First-principles data

When Mg5ZnO6 (P-6m2) is calculated with r2SCAN, the median energy of optical transitions is 10.90 eV.

We ran r2SCAN on InAl3BN5 (R3m) and found that its mass density is 4.368 g/cm³, its mean nearest-neighbour (NN) spacing is 1.811 Å, its unit-cell edge length a is 3.089 Å, its lattice constant c is 38.17 Å and its avg. 1NN shell distance (N site) is 1.905 Å.

When Ba3Bi2Se6 (R-3m) is calculated with r²SCAN+rVV10 (remark: without LO-TO splitting), the highest phonon wavenumber at q = 0 (without LO–TO splitting) is 180 1/cm.

We ran r²SCAN+D3(BJ)-ATM on ordered Ba0.5Sr0.5Te (R-3m) (+3% uniaxial strain parallel to [11-20]) and found that its V/N is 40.6 A^3/atom.

We ran rev-vdW-DF2 on rhombohedral molybdenum disulfide (-2.4% biaxial strain parallel to (0001)) and found that its energy difference ΔE with respect to the unstrained lattice is 18.30 meV/atom and its average in-plane stress (σxx + σyy)/2 (tensile > 0) is -7.045 GPa.

We ran LDA on MgPb4S5 (R-3m) and found that its V/N is 23.8 A^3/atom.

When LaCu (P63/mmc) (at the lattice parameters of LaIr) is calculated with HSE06, the theoretical VBM–CBM gap is 0.00 eV.

When ordered Cs2NaP0.5As0.5 (P-6m2) is calculated with r2SCAN, the lowest zone-center optical phonon frequency (negative if imaginary) is 30.48 1/cm.

We ran GW (G0W0 from PBE) on NaTaN2 (R-3m) and found that its theoretical VBM–CBM gap is 1.99 eV.

We ran Stillinger-Weber (force field) on ordered Cd0.8Hg0.2Te (R3m) ([11-20]–[0001] shear strain: +3%) and found that its lowest zone-center optical phonon frequency (negative if imaginary) is 26.53 1/cm.

We ran PET-MAD-S 1.6 (machine-learned potential) on RuCu2Al3 (P-3m1) and found that its heat of formation is -0.46 eV/atom.

When Ti4TaC4 (I4/m) is calculated with GFN1-xTB (tight binding), the incompressibility is 248 GPa.